DFT results

## RaPa4O10 in I4/mmm
r²SCAN results
volume: 14.4 Å³ per atom

## ordered Cs0.75Li0.25Br in Pnma, no. 62
r²SCAN+rVV10 results
volume: 37.7 Å³ per atom

## Rb3Cu2MnBr8 in P-3m1, no. 164
r²SCAN+U+rVV10 results
volume: 31.5 Å³ per atom

## Mg(NH3)2I2 in C2/m, no. 12
r²SCAN+rVV10 results
volume: 15.1 Å³ per atom

## Ba2Pd3In5 in Ibam, no. 72
r²SCAN results
volume: 26.0 Å³ per atom

## Sr2Cu(AsO4)2 in C2/m
r²SCAN+U results
volume: 15.4 Å³ per atom

## La2IrS in R-3m, no. 166
r²SCAN+rVV10 results
volume: 26.1 Å³ per atom

## EuAcMg2 in P4/mmm
r²SCAN results
volume: 34.2 Å³ per atom

## PuCo2Si2 in I4/mmm
r²SCAN results
volume: 14.7 Å³ per atom

## Rb3HTe2O8 in C2/m
r²SCAN results
volume: 18.9 Å³ per atom

## Y3In5 in Cmcm, no. 63
r²SCAN results
volume: 25.8 Å³ per atom

## Sc2MgAg2Au2In in P-4m2, no. 115
r²SCAN results
volume: 18.8 Å³ per atom